Computed values

gas-phase dissociative electron attachment e⁻ + Se(vinyl)Cl → SeCl⁻ + C2H3 by r²SCAN-D4//ωB97X-D3(BJ) (remark: not checked against measurements) → thermodynamic threshold energy at 0 K 0.56 eV
ionizing collision of an electron with a free CF2Cl molecule producing CFCl + F⁺ + 2e by B2GP-PLYP-D3(BJ)//ωB97X-D3(BJ) (remark: not checked against measurements) → thermodynamic threshold energy at 0 K 21.38 eV
gas-phase dissociative ionization e⁻ + SiMe3(iPr) → SiMe2(iPr) + CH3⁺ + 2 e⁻ by B2GP-PLYP-D3(BJ)//ωB97X-D3(BJ) (remark: not checked against measurements) → thermodynamic threshold energy at 0 K 13.62 eV
gas-phase dissociative ionization e⁻ + c-C3F6O → C2F3O⁺ (SMILES F[C]1OC1(F)F) (rearranged) + CF3 + 2 e⁻, parent molecule: hexafluoropropylene oxide by PBE0-D3(BJ)//ωB97X-D3(BJ) → thermodynamic threshold energy at 0 K 12.02 eV
ionizing collision of an electron with a free LaOCl molecule producing LaCl + O⁺ + 2e by PBE0-D3(BJ)//ωB97X-D3(BJ) (remark: not checked against measurements; a ground state's spin is unsure) → thermodynamic threshold energy at 0 K 21.30 eV
gas-phase dissociative electron attachment e⁻ + Nb(NtBu)Br → NbBr⁻ + NtBu by r²SCAN-D4//ωB97X-D3(BJ) (remark: not checked against measurements; a ground state's spin is unsure) → thermodynamic threshold energy at 0 K 4.04 eV
gas-phase dissociative ionization e⁻ + GeH3Me → GeH2Me + H⁺ + 2 e⁻ by r²SCAN-D4//ωB97X-D3(BJ) (remark: not checked against measurements) → thermodynamic threshold energy at 0 K 17.09 eV
the gas-phase dissociative ionization e⁻ + InEtCl2 → InEtCl⁺ + Cl + 2 e⁻ by ωB97M-V//ωB97X-D3(BJ) (remark: not checked against measurements) → thermodynamic threshold energy at 0 K 10.75 eV
gas-phase dissociative electron attachment e⁻ + Si(NEt2)(OMe)3 → Si(NEt2)(OMe)2 + OCH3⁻ by PBE0-D3(BJ)//ωB97X-D3(BJ) (remark: not checked against measurements) → thermodynamic threshold energy at 0 K 3.58 eV
the gas-phase dissociative electron attachment e⁻ + ZnHCl → ZnH⁻ + Cl by r²SCAN-D4//ωB97X-D3(BJ) (remark: not checked against measurements) → thermodynamic threshold energy at 0 K 3.87 eV
the gas-phase dissociative ionization e⁻ + TiCl(OH) → Ti(OH)⁺ + Cl + 2 e⁻ by CCSD(T)//ωB97X-D3(BJ) (remark: not checked against measurements) → thermodynamic threshold energy at 0 K 11.83 eV
gas-phase ion-pair formation e⁻ + InMe2(OH2) → InMe2⁻ + H2O⁺ + e⁻ by PBE0-D3(BJ)//ωB97X-D3(BJ) (remark: not checked against measurements) → thermodynamic threshold energy at 0 K 11.52 eV
dissociative attachment process e + AlH2(PH3) → H + AlH(PH3)⁻ in the gas phase by B2GP-PLYP-D3(BJ)//ωB97X-D3(BJ) (remark: not checked against measurements) → thermodynamic threshold energy at 0 K 2.15 eV
gas-phase ion-pair formation e⁻ + SiMe2(OSiH3) → SiMe2⁺ + SiH3O⁻ + e⁻ by PBE0-D3(BJ)//ωB97X-D3(BJ) (remark: not checked against measurements) → thermodynamic threshold energy at 0 K 9.08 eV
electron-impact cracking of SiF3(O2CH) gas to SiF3⁺ + O2CH + 2e⁻ by ωB97M-V//ωB97X-D3(BJ) (remark: not checked against measurements) → thermodynamic threshold energy at 0 K 14.51 eV
dissociative attachment process e + PtBr3 → Br + PtBr2⁻ in the gas phase by CCSD(T)//ωB97X-D3(BJ) (remark: not checked against measurements) → thermodynamic threshold energy at 0 K -2.10 eV
gas-phase dissociative ionization e⁻ + IrH(chd) → Ir(chd)⁺ + H + 2 e⁻, chd: 1,3-cyclohexadiene by r²SCAN-D4//ωB97X-D3(BJ) (remark: not checked against measurements) → thermodynamic threshold energy at 0 K 9.89 eV
the gas-phase dissociative ionization e⁻ + Al(O)H → AlH⁺ + O + 2 e⁻ by PBE0-D3(BJ)//ωB97X-D3(BJ) (remark: not checked against measurements) → thermodynamic threshold energy at 0 K 13.15 eV
the gas-phase dissociative ionization e⁻ + SnPhCl3 → SnCl3 + Ph⁺ + 2 e⁻ by B2GP-PLYP-D3(BJ)//ωB97X-D3(BJ) (remark: not checked against measurements) → thermodynamic threshold energy at 0 K 11.53 eV
the gas-phase dissociative electron attachment e⁻ + Rh(OH)2 → Rh(OH)⁻ + OH by B2GP-PLYP-D3(BJ)//ωB97X-D3(BJ) (remark: not checked against measurements; a ground state's spin is unsure) → thermodynamic threshold energy at 0 K 2.34 eV
gas-phase dipolar dissociation e⁻ + ReI → Re⁺ + I⁻ + e⁻ by CCSD(T)//ωB97X-D3(BJ) (remark: not checked against measurements; a ground state's spin is unsure) → thermodynamic threshold energy at 0 K 6.66 eV
the gas-phase dissociative ionization e⁻ + GeCl2(NEt2) → GeCl2⁺ + NEt2 + 2 e⁻ by B2GP-PLYP-D3(BJ)//ωB97X-D3(BJ) (remark: not checked against measurements) → thermodynamic threshold energy at 0 K 11.40 eV
reaction Ru(CO)2(g) + e⁻ → Ru(CO)(g) + CO⁺(g) + 2e⁻ by ωB97M-V//ωB97X-D3(BJ) (remark: not checked against measurements) → thermodynamic threshold energy at 0 K 15.74 eV
the gas-phase dissociative ionization e⁻ + HfCl2(OH) → HfCl(OH)⁺ + Cl + 2 e⁻ by PBE0-D3(BJ)//ωB97X-D3(BJ) (remark: not checked against measurements) → thermodynamic threshold energy at 0 K 12.15 eV